Computed values

Task: estimate the r2SCAN+rVV10 result for Cu₂MgTe₃ (copper magnesium telluride) in P2₁/m, monoclinic.
Answer: field gradient Vzz (Mg) -0.64 ×10²¹ V/m², field gradient's asymmetry (Mg) 0.95, quadrupole coupling size (Mg) 3.09 MHz and highest NQR line (Mg) 0.823 MHz

Q: What does DFT-r2SCAN give for intermetallic Y₃Mg₃RhAu₂ in P6̄2m, hexagonal?
A: The permittivity at 633 nm (ε1) is -5.8 and the permittivity at 633 nm (ε2) is 16.

Q: What does DFT-r2SCAN give for intermetallic La₅Rh₂Ga in I4/mcm, tetragonal?
A: The resistivity times mean free path along worst axis is 29.3 ×10⁻¹⁶ Ω m² and the spin polarisation of current is -4 %.

Task: estimate the r2SCAN+SOC result for Ti₂SnO₆ (titanium tin oxide) in P3̄1m, trigonal.
Answer: valence spin splitting 0.00 meV, valence spin splitting coefficient α 0.00 eV Å, conduction spin splitting 0.00 meV and conduction spin splitting coefficient α 0.00 eV Å

Task: estimate the r2SCAN+rVV10 result for GaPSe₃S in P1, triclinic.
Answer: hole mass (at 22° from [011]) 0.62 m_e, hole mass (at 20° from [110]) 0.67 m_e and hole mass (at 12° from [1−11]) 1.2 m_e

Task: estimate the r2SCAN shifted to the HSE06 gap+SOC result for PbBiBS₄ in P2₁, monoclinic.
Answer: refractive index at long wavelengths 2.88, electronic permittivity 8.30, refractive index at 589 nm 3.31, birefringence at long wavelengths 0.382, birefringence at 589 nm 0.648 and onset of direct absorption at 1 per μm 2.30 eV

Task: estimate the r2SCAN+rVV10 result for Hf(SO₄)₂·4H₂O in Fddd, orthorhombic.
Answer: field gradient Vzz (Hf) 14.9 ×10²¹ V/m², field gradient's asymmetry (Hf) 0.68, quadrupole coupling size (Hf) 1214 MHz, highest NQR line (Hf) 247 MHz, field gradient Vzz (S) -1.64 ×10²¹ V/m² and field gradient's asymmetry (S) 0.37

Q: What does r2SCAN+rVV10 give for BaAg₂ScSe₄ (barium silver scandium selenide) in I222, orthorhombic?
A: The band centre from the Fermi level (filled shells, Se 4p) is -2.06 eV.

Q: What does DFT-r2SCAN give for Zr₆RhS₂ (zirconium rhodium sulfide) in Pnnm, orthorhombic?
A: The resistivity times mean free path along worst axis is 67.1 ×10⁻¹⁶ Ω m².

Q: What does DFT-r2SCAN give for intermetallic YPd₇Bi₂ in I4/mmm, tetragonal?
A: The unscreened plasma energy of free electrons is 3.74 eV, the sunlight absorbed by an opaque piece is 41 %, the daylight through a 10 nm film is 20 %, the width of hyperbolic range is 0.00 eV and the mean interband ε2 from 800 to 2500 nm is 38.

Q: What does DFT-r2SCAN give for MnNiPtIn in F-43m?
A: The plasma frequency is 6.65 eV, the rms Fermi velocity is 6.52 ×10⁵ m/s, the resistivity times mean free path is 8.27 ×10⁻¹⁶ Ω m² and the spin polarisation of current is 45 %.

Task: estimate the r2SCAN+rVV10 result for FrAuThTe₃ (francium gold thorium telluride) in Cmcm, orthorhombic.
Answer: mean Bader charge (Fr) 0.78 e, mean Bader charge (Au) -0.40 e, mean Bader charge (Th) 2.05 e and mean Bader charge (Te) -0.81 e